Computed values

C15H13N5O in P-1, #2 by r²SCAN+rVV10 → hole mass (at 13° from [1−10]) 10 m_e, hole mass (at 9° from the normal to the ab plane) 25 m_e
Zn9Ag2Ca in R-3m, #166 by DFT (r2SCAN) → absorption of a small sphere in water (400 to 700 nm) 10 μm²/μm³, absorption of a small sphere in water (700 to 1350 nm) 3.2 μm²/μm³
AgAu4Zn3 in P4/mmm by DFT (r2SCAN) → volume 16 Å³/atom
Ga2In2Mg3 in C2/m, #12 by DFT (r2SCAN) → field gradient Vzz (In) -8.34 ×10²¹ V/m², field gradient's asymmetry (In) 0.26, quadrupole coupling size (In) 156 MHz, highest NQR line (In) 25.8 MHz, field gradient Vzz (Ga) 4.28 ×10²¹ V/m², field gradient's asymmetry (Ga) 0.78
Ni2CoW in Cmcm, #63 by DFT (r2SCAN) → sizes of spin moments (with spin-orbit coupling, Co) 1.04 μB
NiYbH3 in Pm-3m, #221 by DFT (r2SCAN) → volume 8 Å³/atom
Li2Mn3SbO8 in C2/m by r²SCAN+U → volume 11 Å³/atom
Ag2PtO4 in C2/m by DFT (r2SCAN) (remark: metallic, and in good metals electrons carry most of the heat) → bulk over shear modulus 3.07, longitudinal sound speed 3.72 km/s, transverse sound speed 1.77 km/s, mean sound speed 1.99 km/s, Debye temperature 253 K, minimum lattice thermal conductivity 0.74 W/(m K)
ScAsO3 in R3m, #160 by r²SCAN shifted to the HSE06 gap → refractive index at long wavelengths 1.92, electronic permittivity 3.69, refractive index at 589 nm 1.96, birefringence at long wavelengths 0.089, birefringence at 589 nm 0.102, Abbe number 33
ScY3O in Pm-3m, #221 by DFT (r2SCAN) → states at the Fermi level 0.87 per eV per atom
Co2FeV in P4/mmm, #123 by DFT (r2SCAN) → magnetisation 0.74 T, spin polarisation at Fermi level -93 %
Mo2O3F in Cmcm, #63 by r²SCAN+U → magnetisation 0.79 T, spin polarisation at Fermi level 100 %
RbLiZrS3 in Cmcm by r²SCAN shifted to the HSE06 gap → theoretical onset above band gap 0.27 eV, onset of direct absorption at 10 per μm 2.87 eV, direct absorption at 589 nm 0.00 per μm, efficiency of an ideal solar cell 0.5 μm thick by direct absorption 11.4 %
Ir2NbTiLa in I-4m2, #119 by DFT (r2SCAN) → elastic constant (C11) 238 GPa, elastic constant (C12) 114 GPa, elastic constant (C13) 116 GPa, elastic constant (C33) 202 GPa, elastic constant (C44) 34.0 GPa, elastic constant (C66) 64.5 GPa
V4Ba12O19 in C2/m, #12 by r²SCAN+U → theoretical band gap 0.0 eV
Mg2MnNi2 in Immm by DFT (r2SCAN) → volume 15 Å³/atom
InFe2Sc in Pmma, #51 by DFT (r2SCAN) → resistivity times mean free path along worst axis 49.7 ×10⁻¹⁶ Ω m²
IrRhCl6 in C2, #5 by r²SCAN+rVV10 shifted to the HSE06 gap → refractive index at long wavelengths 2.26, electronic permittivity 5.09, refractive index at 589 nm 2.40, birefringence at long wavelengths 0.200, birefringence at 589 nm 0.271, Abbe number 8.4
Ni4TiHf2As4 in Pm, #6 by DFT (r2SCAN) → elastic constant (C46) 3.4 GPa
FrBCl4 in Pmn21, #31 by r²SCAN+rVV10 shifted to the HSE06 gap → refractive index at 589 nm (along a) 1.65, refractive index at 589 nm (along b) 1.65, refractive index at 589 nm (along c) 1.66
NiPd6Zn2 in Fmmm by DFT (r2SCAN) → formation energy -0.3 eV/atom
Ca2SnI6 in P-31m by r²SCAN+rVV10 → volume 40 Å³/atom
ZnIr4La2Sb3 in P-4m2, #115, 121Sb nuclear gamma resonance (NGR) spectrum by DFT (r2SCAN) → mean isomer shift against InSb 2.64 mm/s
ZnFeGe2O6 in C2/c by hybrid DFT (HSE06) → sizes of the largest moments within atomic spheres (Fe) 3.49 μB
CrFeB2 in Amm2 by DFT (r2SCAN) → site moments (Cr) 0.89 μB, site moments (Fe) 2.00 μB
CrMoW in I4mm, #107 by DFT (r2SCAN) → plasma frequency 5.00 eV, rms Fermi velocity 4.90 ×10⁵ m/s, resistivity times mean free path 10.8 ×10⁻¹⁶ Ω m², lowest plasma frequency 4.97 eV, highest plasma frequency 5.05 eV, resistivity times mean free path along best axis 10.1 ×10⁻¹⁶ Ω m²
chalcopyrite MgSiP2 in I-42d, #122 by GW (G0W0 from r²SCAN) → theoretical band gap 2.3 eV; vs measured: band gap 2.03 eV (chalcopyrite)
AuGeTe4 in C2/m, #12 by r²SCAN+rVV10 → states at the Fermi level 0.48 per eV per atom
Ge2B2O5 in P1 by DFT (r2SCAN) → mean electron effective mass 1.40 m_e
V4PbSe8 in C2/m, #12 by DFT (r2SCAN) → magnetisation 0.22 T, spin polarisation at Fermi level 97 %
InScAc2O6 in P21/c, #14 by DFT (r2SCAN) → energy above hull 0.0 meV/atom, cohesive energy 6.36 eV/atom, density 8.24 g/cm³, formation energy with spin-orbit coupling -3.304 eV/atom
NbAuSe2 in P63/mmc, #194 by DFT (r2SCAN) → wavelength (dip in reflectance) 510 nm, reflectance (dip in reflectance) 31 %